DFT results

When C2H6Hg2O6Se2 (C2/c) (under an applied pressure of 6 GPa) is calculated with HSE06+D3, the mean electron mass is 0.47 m_e.

When C7H5BrSe2 (P2_1) is calculated with r2SCAN+D3(BJ), the volume is 14.2 Å³/atom.

We ran r²SCAN on Hf2PbSrO6 (Imm2) (+0.75% biaxial strain parallel to (100)) and found that its volume is 13.8 Å³/atom.

We ran r²SCAN on Pd12Cr (Im-3) (remark: not the ground state) and found that its volume is 15.4 Å³/atom.

We ran MEAM (force field) on CoMn (P4/mmm) (remark: not the ground state) and found that its energy relative to the CsCl type structure is -25.69 meV/atom.

When SnAg2P2 (P-3m1) is calculated with HSE, the density of states within about 0.2 eV of the Fermi level is 0.254 states/eV per atom.

When table salt (NaCl) (biaxially strained by +2.25% in the (110) plane, cell otherwise fixed) is calculated with GGA-PBEsol, the hole mass (harmonic mean over directions) is 1.427 m_e, the energy relative to the unstrained cell is 3.983 meV/atom and the mean in-plane stress, positive in tension is 1.226 GPa.

We ran r2SCAN+rVV10 on ZrHfSe10 (Amm2) (-3.6% biaxial strain parallel to (001)) and found that its volume is 24.6 Å³/atom.